SCAN gives RbKSn2O3 [R-3m] a volume of 22 Å^3/atom.

PET-OMat-S (machine-learned potential) predicts that Ga2AlAs3 [Pm] has a volume of 24 Å^3/atom.

SevenNet-0 (machine-learned potential) gives Cu4OS [P-43m] a volume of 16 Å^3/atom.

PBEsol predicts that Al2B3P5 [Cm] has a volume of 15 Å^3/atom.